Simulation summary

r²SCAN gives BaAg2GeSSe3 in P1 an a-axis lattice constant of 6.471 angstrom, a b-axis lattice constant of 6.533 angstrom and a c lattice constant of 6.533 angstrom.
HSE gives O_{P} (9-fold site) in hexagonal CaRu6P4 in P-6m2 (on 1 of 12 sublattice sites) an energy of substitution of 5.3 eV.
PET-OMat-S (machine-learned potential) predicts that Co2NiCu2 in R-3m has a frequency of the lowest Γ-point optical mode (negative values denote imaginary frequencies) of 76.53 cm^-1.
As measured, bulk W (β, Pm-3n) has a band gap of 0 eV (a metal, no gap). r²SCAN gives the (311) surface plane of A15 W (slab thickness = 4.4 Å) a theoretical band gap of 0.0 eV.
vdW-DF3-opt2 predicts that Li_{In} in L12 Ag3In (on 1 of 8 sublattice sites) (remark: doubtful: it includes the strain energy of another functional's geometry) has an energy of substitution of -0.7 eV.
SCAN gives Ir substituting for Ca in rock-salt CaO in Fm-3m (1 in 16) a total magnetization of the cell of 1 μB and a maximum spin magnetic moment on a single atom of 0.760 μB.
PET-OMat-S (machine-learned potential) predicts that Ta9V3Nb2 in P1 has an aggregate shear-wave velocity V_S of 1.440 km/s and a θ_D^el of 188.2 K.
r2SCAN+SOC predicts that neutral V_{Pt} in tetragonal Rh3PtAl4 in P4/mmm (supercell of 32 atoms) has a density of electronic states g(E) within roughly 0.4 eV on either side of the Fermi level of 0.295 states/eV per atom.
HSEsol predicts that a 2D form of monoclinic HfTaSe2Te2 in P2/m (thickness 1 layer) has a density of electronic states g(E) within roughly 0.2 eV on either side of the Fermi level of 0.375 states/eV per atom.
HSEsol predicts that hexagonal ordered CaCuAs0.5Sb0.5 in P-6m2 (remark: doubtful: the average over energy may be far from the value at the Fermi level itself, and can even change the other way) has a density of electronic states g(E) within roughly 0.4 eV on either side of the Fermi level of 0.096 states/eV per atom.
r2SCAN+SOC predicts that the (100) surface plane of tetragonal Mg5Zr4 in I4/mmm (slab thickness = 9.8 Å) has an E_vac − E_F of 3.3 eV.
TM gives a 2D form of rhombohedral Cu2TeBr6 in R-3 (thickness 1 layer) an IP of 5.8 eV.
HSE predicts that Al_{Ga} in tetragonal FeNiGa2 in P4/mmm (on 1 of 16 sublattice sites) has a density of electronic states g(E) within roughly 0.4 eV on either side of the Fermi level of 0.174 states/eV per atom.
GGA-PBEsol gives the (100) surface plane of tetragonal CdSn4Se5 in I4/mmm (slab thickness = 8.4 Å) an IP of 4.8 eV.
HISS gives neutral V_{K} in tetragonal K2MgCl2I2 in I4/mmm (supercell of 35 atoms) (remark: doubtful: the run may have ended in a false, metastable or unconverged electronic or spin state) a theoretical widest band gap in the vicinity of the Fermi level of 5.055 eV, a theoretical HOMO-LUMO gap of 0.000 eV and a maximum spin magnetic moment on a single atom of 0.150 μB.
HSE predicts that the (111) surface plane of cubic Cs2ThCl6 in Fm-3m (slab thickness = 12.3 Å) has an average nearest-neighbor distance of 2.914 angstrom, a separation of the film's two opposite outermost atomic planes of 9.345 angstrom and a shortest interatomic distance of 2.667 angstrom.
r²SCAN gives neutral B_{i} in rhombohedral LaHfP2 in R-3m (supercell of 28 atoms) a density of electronic states g(E) within roughly 0.4 eV on either side of the Fermi level of 0.346 states/eV per atom.
GGA-PBEsol gives a thin film exposing the (100) face of RhCo2Pt (~7 Å thick) an E_vac − E_F of 5.0 eV.
r2SCAN+D3(BJ)-ATM gives neutral V_{C} (next to 6 Hf) in trigonal Hf5TaC2 in P3m1 (supercell of 32 atoms) a density of electronic states g(E) within roughly 0.4 eV on either side of the Fermi level of 0.741 states/eV per atom.
HSE predicts that Pd_{Pt} in cubic CaLaPt4 in F-43m (on 1 of 16 sublattice sites) has a density of electronic states g(E) within roughly 0.4 eV on either side of the Fermi level of 0.502 states/eV per atom.
r2SCAN+rVV10 gives the (010) surface of Mg2GeSiO6 in P21/c (10.1 Å film) an IP of 6.6 eV.
HSE predicts that the (110) surface of Ba5AuAg4 in P4/mmm (11.3 Å film) has a density of electronic states g(E) within roughly 0.2 eV on either side of the Fermi level of 0.881 states/eV per atom.
r²SCAN predicts that Bi substituting for Sn (site 1 of 2) in Sn6AsTe3S2 in C2/m (1 in 18) (remark: doubtful: it includes the strain energy of another functional's geometry) has an energy of substitution of 0.0 eV.
GGA-PBEsol predicts that Pb_{In} (site 2 of 3) in orthorhombic Cu4In3Sn in Pmm2 (on 1 of 12 sublattice sites) has an energy of substitution of 0.3 eV.
r2SCAN+D3(BJ) predicts that La2PtGa in P21/m has a density of electronic states g(E) within roughly 0.4 eV on either side of the Fermi level of 0.849 states/eV per atom.
r²SCAN predicts that tetragonal MgIn12Sn3 in P4/mmm has an a-axis lattice constant of 4.498 angstrom and a c lattice constant of 20.57 angstrom.
HSE predicts that a neutral Zn vacancy in BeZnSn2As4 in I-42m (32-atom cell, from the pure elements) (remark: doubtful: it includes the strain energy of another functional's geometry) has an E_form of 3.2 eV.
HSE12 gives Mn_{Ni} in rhombohedral Ti2Ni2Zn3 in R-3m (on 1 of 8 sublattice sites) a density of electronic states g(E) within roughly 0.4 eV on either side of the Fermi level of 0.349 states/eV per atom.
HSE gives orthorhombic YTaIr2Sb2 in Pmn21 a theoretical smallest valence-to-conduction band gap at the same k-point of 1.752 eV and a m_h* (harmonic average over directions) of 0.454 m_0.
r2SCAN+D3(BJ) predicts that a neutral Sc-on-Mo antisite in Sc2MoO6 in P42/mnm (36-atom cell) has a total magnetization of the cell of 2.945 μB and a maximum spin magnetic moment on a single atom of 0.498 μB.
HSE predicts that a neutral Y vacancy in YNi4Sb2 in P42/mnm (28-atom cell, from the pure elements) (remark: doubtful: it includes the strain energy of another functional's geometry) has an E_form of 3.1 eV.
SOGGA gives As_{S} in monoclinic ordered Na0.5Li0.5HS in C2 (on 1 of 8 sublattice sites) a total magnetization of the cell of 1 μB.